Computed values

Task: estimate the HSE06 result for Tl$_4$Ag$_4$S$_6$TeSe (P1) (remark: doubtful: it includes the strain energy of another functional's geometry).
Answer: energy of mixing from Ag2Tl2S3Se and Ag2Tl2S3Te in the C2 structure 1.508 meV/atom